Simulation summary

According to DFT (LDA), a sheet of WTe2 has an electron affinity of 3.74 eV.

According to DFT-PBE, a 2D sheet of PtSe2 has an electron affinity of 4.36 eV.

According to PBE+D3(BJ), a 2D sheet of As2S3 (uniaxially strained in-plane by -1%, normal to a shortest lattice vector) has an electron affinity of 3.44 eV.

According to HSE06@PBE, a sheet of AgInI2 has an electron affinity of 3.19 eV.

According to DFT-r2SCAN, a sheet of BN (-1.2% uniaxial strain along a shortest lattice vector) has an electron affinity of 0.80 eV.

According to DFT-PBEsol, a 2D sheet of STeW (biaxial strain ε_∥ = -0.5%) (remark: doubtful) has an electron affinity of 3.08 eV.

At the DFT (LDA) level, a 2D sheet of HfSSe (uniaxial strain of +1.6% parallel to the shortest primitive vector, no Poisson relaxation) shows an electron affinity of 5.29 eV.

At the DFT-PBE level, a 2D sheet of In2MgSe4 shows an electron affinity of 4.23 eV.